Crystal & Space group & Functional & Result \\
\hline
SnAl2HfO6 & R3 & vdW-DF-cx & hole mass (harmonic mean over directions) 1.284 m_e \\
BiSbSe2Cl2 & P2_1/m & PBE+D3 & mean electron effective mass 0.32 m_e \\
ordered Mg0.5Cd0.25Zn0.25O & P4mm & MACE-MPA-0 (machine-learned potential) & lowest optical phonon at the zone centre (negative if imaginary) 81.09 cm⁻¹ \\
Rb2NbPAs & Immm & PBEsol & formation energy -0.03 eV/atom \\